Calculated properties

Formula  Symmetry  Case  Functional  Result
UBa2Li2S5  C2/m, no. 12  at 300 K  r2SCAN  median group velocity of heat-carrying phonons along the direction of lowest thermal conductivity 1.2 km/s; median phonon lifetime (heat-carrying modes, minimum-κ direction) 19 ps
PbSbO2Cl  Cmcm  at 300 K  r2SCAN  median heat-carrier speed in the most thermally conductive direction 1.8 km/s; median τ_ph (heat carriers, highest-κ direction) 2.5 ps
Zr4SrN6  Cmcm, no. 63  at 600 K  r2SCAN  median group velocity of heat-carrying phonons along the direction of lowest thermal conductivity 3.4 km/s; median phonon lifetime (heat-carrying modes, minimum-κ direction) 11 ps
PuIn2FeO8  Cmmm, no. 65  at 300 K  r2SCAN+U  median heat-carrier speed in the most thermally conductive direction 3.1 km/s; median τ_ph (heat carriers, highest-κ direction) 13 ps
Ta2SrLi2O7  Cmcm, no. 63  at 300 K  r2SCAN  median group velocity of heat-carrying phonons along the direction of lowest thermal conductivity 2.8 km/s; median phonon lifetime (heat-carrying modes, minimum-κ direction) 17 ps
HfZrSeS5  Pm  at 300 K  r2SCAN+rVV10  median heat-carrier speed in the most thermally conductive direction 2.4 km/s; median τ_ph (heat carriers, highest-κ direction) 24 ps
Sm2(CN2)3  C2/m  at 300 K  r2SCAN  median group velocity of heat-carrying phonons along the direction of lowest thermal conductivity 2.0 km/s; median phonon lifetime (heat-carrying modes, minimum-κ direction) 14 ps
KYbSiS4  P21  at 300 K  r2SCAN  median group velocity of heat-carrying phonons along the direction of lowest thermal conductivity 1.4 km/s; median phonon lifetime (heat-carrying modes, minimum-κ direction) 20 ps
CuSbTe2  Pnma, no. 62  at 300 K  r2SCAN+rVV10  median group velocity of heat-carrying phonons along the direction of lowest thermal conductivity 1.1 km/s; median phonon lifetime (heat-carrying modes, minimum-κ direction) 27 ps
Ga2MgSe2S2  R-3m, no. 166  at 600 K  r2SCAN+rVV10  median heat-carrier speed in the most thermally conductive direction 2.0 km/s; median τ_ph (heat carriers, highest-κ direction) 13 ps
BeB2C2  Pmmn, no. 59  at 300 K  r2SCAN  median heat-carrier speed in the most thermally conductive direction 8.8 km/s; median τ_ph (heat carriers, highest-κ direction) 17 ps
MnI2  P-3m1, no. 164  at 300 K  r2SCAN+U+rVV10  median group velocity of heat-carrying phonons along the direction of lowest thermal conductivity 1.1 km/s; median phonon lifetime (heat-carrying modes, minimum-κ direction) 24 ps